{"compound": "Si(100)-(2×1), with one OH and one H on each dimer, and every OH on the same side of the row", "system": "Ti atom (bonded to 4 I, and to O of the surface) of intact adsorbed TiI4, coverage 0.85 per nm²", "method": "HSE06 ΔSCF on r2SCAN+rVV10 geometries", "remark": "its lab check passed, but had no case like this; the surface is metastable, as it has a lower form; its calibration, in a metal, may not carry over; less sure, as electrons probably drifted into a level that the hole pulls down; less sure for a transition metal in a compound", "BE(Ti 2p3/2) relative to E_vac of the surface prior to adsorption (single-line experimental calibration) [eV]": 461.06}
{"compound": "TiO₂(101) (anatase, clean surface)", "system": "surface Ti atom (bonded to 5 O, and to O of the adsorbate; 0.7 Å below the adsorbate-free surface's top heavy atom) beside intact adsorbed EtCOOH, areal coverage of 0.86 per square nanometer", "method": "PBEsol ΔSCF on r2SCAN+rVV10 geometries", "remark": "its calibration, in a metal, may not carry over; less sure for a transition metal in a compound", "BE(Ti 2p3/2) relative to E_vac of the surface prior to adsorption (single-line experimental calibration) [eV]": 463.10}
{"compound": "amorphous Al2O3 between TiN(001) electrodes", "system": "Ti atom (bonded to 5 N at 2.02 to 2.21 Å; 2.2 Å from the defect's centre; in the electrode's outer plane) at an O vacancy (2.2 Å into the amorphous Al2O3 from the electrode's outer plane) in a stack", "method": "r2SCAN ΔSCF", "remark": "atoms' shifts narrowly missed their lab check; one small model of the interface; the stack has a lower, rebuilt form", "Ti 2p3/2 core-electron binding energy (CEBE) from the Fermi level, with one-line calibration to experiment [eV]": 455.20, "ΔEB(Ti 2p) relative to the electrode-interior average without the defect [eV]": 0.02}
{"compound": "Ge(100)-(2×1):H with H–Ge–Ge–H dimers", "system": "Ti atom (in C6H18N3Ti; bonded to 3 N, and to Ge of the surface) of the adsorbed product of the step Ge-H* + Ti(NMe2)4 → Ge-Ti(NMe2)3* + HNMe2, areal coverage of 0.78 per square nanometer", "method": "r2SCAN ΔSCF on r2SCAN+rVV10 geometries", "remark": "its lab check passed, but had no case like this; its calibration, in a metal, may not carry over; the product may have lower forms; less sure, as electrons probably drifted into a level that the hole pulls down; less sure for a transition metal in a compound", "BE(Ti 2p3/2) relative to E_vac of the surface prior to adsorption (single-line experimental calibration) [eV]": 460.17}
{"compound": "clean TiN(100) slab", "system": "surface Ti atom (bonded to H and 5 N; level with the adsorbate-free surface's top heavy atom) beside reacted BuPO3H2 (split into C4H10O3P (on Ti) and H (on Ti)), areal coverage of 0.56 per square nanometer", "method": "r2SCAN ΔSCF on r2SCAN+rVV10 geometries", "remark": "its lab check passed, but had no case like this; its calibration, in a metal, may not carry over; other products may be lower", "Ti 2p3/2 core-level binding energy (CLBE, Fermi-level reference, aligned to one measured peak) [eV]": 454.96}
{"compound": "adsorbate-free Ti (0001) facet", "system": "surface Ti atom (bonded to 9 Ti, and to 2 N of the adsorbate; 0.2 Å above the adsorbate-free surface's top heavy atom) beside the adsorbed product of the step N2H4 → NHNH2* + H* (N2H4 dissociates at a bond to H), areal coverage of 0.84 per square nanometer", "method": "RPBE ΔSCF on r2SCAN+rVV10 geometries", "remark": "its lab check passed, but had no case like this; the product may have lower forms", "Ti 2p3/2 core-level binding energy (CLBE, Fermi-level reference, aligned to one measured peak) [eV]": 453.84, "ΔEB(Ti 2p3/2) relative to the substrate line [eV]": 0.11}
{"compound": "a-SiO₂ between two TiN(001) contacts (1.7 extra O/nm²)", "system": "Ti atom (bonded to 5 N at 2.05 to 2.19 Å and 1 O at 2.17 Å; bonded to the added O; 4.2 Å into the electrode from the electrode's outer plane) at O on N's site (4.2 Å into the electrode from the electrode's outer plane) in a stack", "method": "LAK ΔSCF on r2SCAN geometries", "remark": "atoms' shifts narrowly missed their lab check; one small model of the interface", "Ti 2p3/2 core-electron binding energy (CEBE) from the Fermi level, with one-line calibration to experiment [eV]": 454.83, "ΔEB(Ti 2p) relative to the electrode-interior average without the defect [eV]": -0.14}
{"compound": "clean AlN(101̄0) slab", "system": "Ti atom (in C6H18N3Ti; bonded to 3 N, and to 2 N of the surface) of the adsorbed product of the step Ti(NMe2)4 → Ti(NMe2)3* + NMe2*, areal coverage of 1.08 per square nanometer", "method": "HSE06 ΔSCF on r2SCAN+rVV10 geometries", "remark": "its lab check passed, but had no case like this; its calibration, in a metal, may not carry over; the product may have lower forms; less sure, as electrons probably drifted into a level that the hole pulls down; less sure for a transition metal in a compound", "BE(Ti 2p3/2) relative to E_vac of the surface prior to adsorption (single-line experimental calibration) [eV]": 461.45}
{"compound": "clean GaN(101̄0) slab", "system": "Ti atom (bonded to 4 Cl, and to 2 N of the surface) of intact adsorbed TiCl4, areal coverage of 1.01 per square nanometer", "method": "r2SCAN ΔSCF on r2SCAN+rVV10 geometries", "remark": "its lab check passed, but had no case like this; partly dissociated, with a bond stretched by over 18%; its calibration, in a metal, may not carry over; less sure, as electrons probably drifted into a level that the hole pulls down; less sure for a transition metal in a compound", "BE(Ti 2p3/2) relative to E_vac of the surface prior to adsorption (single-line experimental calibration) [eV]": 461.98}
{"compound": "Ti₃AlC–monoclinic HfO₂–Ti₃AlC junction with all three layers (001)-oriented", "system": "Ti atom (bonded to 1 O at 2.03 Å, 1 H at 2.06 Å, 1 C at 2.13 Å and 3 Al at 2.71 to 3.05 Å; bonded to the added H; in the electrode's outer plane) at interstitial H (1.8 Å into the monoclinic HfO2(001) from the electrode's outer plane) in a stack", "method": "r2SCAN ΔSCF", "remark": "atoms' shifts narrowly missed their lab check; one small model of the interface; the stack's own moments are left out", "Ti 2p3/2 core-electron binding energy (CEBE) from the Fermi level, with one-line calibration to experiment [eV]": 454.56, "ΔEB(Ti 2p) relative to the electrode-interior average without the defect [eV]": 0.39}
{"compound": "bare C54-TiSi2(001)", "system": "surface Ti atom (bonded to 7 Si, and to O of the adsorbate; 0.1 Å below the adsorbate-free surface's top heavy atom) beside reacted W(CO)6 (split into C6O5W (on Si and Ti) and O (on Si and Ti)), coverage 0.64 per nm²", "method": "r2SCAN ΔSCF on r2SCAN+rVV10 geometries", "remark": "its lab check passed, but had no case like this; the thin slab distorts; the surface is metastable, as it has a lower form; its calibration, in a metal, may not carry over; other products may be lower", "Ti 2p3/2 core-level binding energy (CLBE, Fermi-level reference, aligned to one measured peak) [eV]": 453.83}
{"compound": "hydroxylated monoclinic HfO2(-111), with 2.3 terminal OH and 2.3 bridging OH per nm²", "system": "Ti atom (bonded to 4 O, and to 2 O of the surface) of intact adsorbed Ti(OiPr)4, coverage 0.57 per nm²", "method": "r2SCAN ΔSCF on r2SCAN+rVV10 geometries", "remark": "its lab check passed, but had no case like this; its calibration, in a metal, may not carry over; less sure for a transition metal in a compound", "BE(Ti 2p3/2) relative to E_vac of the surface prior to adsorption (single-line experimental calibration) [eV]": 462.57}